Computed values

MACE-MPA-0 (machine-learned potential) gives a neutral Fe-on-Co antisite (Fe_Co) (14-fold site) in hexagonal FeCo5Ge3 (No. 193) (36-atom cell, from the pure elements) (remark: doubtful: the cells may differ in a second way, such as a distortion that only some of them made, so their differences needn't come from the stated change) a formation enthalpy of -0.57 eV.
r2SCAN gives Fe substituting for V in ZrVN2 (I41/amd) (1 in 8) (remark: not the ground state) an a-axis lattice constant of 4.448 Å, a cell parameter along the c axis of 8.787 Å, a mean distance between the dopant and its 6 nearest neighbours of 2.242 Å and a lattice volume change on a per-atom basis of 0.084 %.
PET-OMAD-S (machine-learned potential) predicts that the (110) surface of Pd2Au2Cu (C2/m) (10.6 Å film) has a surface energy of 1.61 J/m2.
HSE06 predicts that rhombohedral HgGa4As4S (No. 160) has an a-axis lattice constant of 4.032 Å, a cell parameter along the c axis of 49.84 Å, a calculated density of 5.760 g/cm³, a mean NN distance of 2.436 Å and a minimum distance between any two atoms of 2.291 Å.
PBEsol predicts that the orthorhombic SrZnGa2Sn (100) surface (No. 44) (6.7 Å film) has an electron work function of 4.03 eV.
r2SCAN gives the monoclinic TaMo10 (100) surface (No. 12) (5.6 Å film) a DOS near E_F (about ±0.2 eV) of 1.048 states/eV per atom.
PET-MAD-S 1.6+D3(BJ) (machine-learned potential) gives K substituting for Rb in RbHS (R3m) (1 in 12) a substitution energy E_sub of -0.01 eV.
HISS gives a Ti atom occupying a Fe lattice site (Ti_Fe) in orthorhombic Ac2FeN3 (No. 71) (1 in 6) a calculated largest energy gap near the Fermi level of 0.847 eV, a calculated energy of the lowest unoccupied state relative to the highest occupied state of 0.847 eV and a highest spin magnetic moment among all atomic sites of 2.805 μB.
HSE06 gives a neutral Ti vacancy (V_Ti) in monoclinic MgHfTi2O7 (No. 5) (33-atom cell) a calculated largest energy gap near the Fermi level of 2.377 eV, a calculated energy of the lowest unoccupied state relative to the highest occupied state of 2.377 eV, a total spin magnetic moment of the cell of 4 μB and a highest spin magnetic moment among all atomic sites of 0.897 μB.
PBEsol predicts that a neutral Cu-on-Zn antisite (Cu_Zn) (4-fold site) in tetragonal Ca2Cu4Zn3Al (No. 115) (30-atom cell, from the pure elements) has a formation enthalpy of 0.35 eV.
PBEsol predicts that neutral interstitial Ni (Ni_i) in tetragonal SrNiSi (No. 129) (24-atom cell, from the pure elements) has a formation enthalpy of 0.62 eV.
TASK predicts that a neutral W vacancy (next to 4 S and 2 Te) in a sheet of NbW2S5Te (27-atom cell) (remark: doubtful) has an electron work function of 5.09 eV.